Calculated properties

atomic F adsorbed on α-cristobalite SiO2(101) with 4.9 single silanols per nm² (coverage 0.61 per nm²) was studied in r2SCAN+rVV10 (remark: at best metastable, as a reacted form is lower in r2SCAN+rVV10; a bond of the surface opens), where its energy cost of deforming the surface to its adsorbed geometry equals 6.08 eV, its interaction term of the adsorption energy, with adsorbate and surface in their deformed geometries equals -7.23 eV, its change in nonlocal dispersion energy on adsorption equals -0.06 eV, its ΔZPE_ads equals 0.07 eV and its highest harmonic wavenumber of the adsorbate equals 910 cm⁻¹. pyridine adsorbed on amorphous Al2O3 with 7.2 OH per nm² (molecular adsorption, coverage 0.90 nm⁻²) was studied in r2SCAN+rVV10 (remark: one small patch, and a learned potential made the glass; the surface is metastable, as it has a lower form), where its energy cost of deforming the surface to its adsorbed geometry equals 0.59 eV, its adsorbate strain energy (distortion/interaction analysis) equals 0.03 eV, its interaction term of the adsorption energy, with adsorbate and surface in their deformed geometries equals -2.08 eV and its change in nonlocal dispersion energy on adsorption equals -0.29 eV.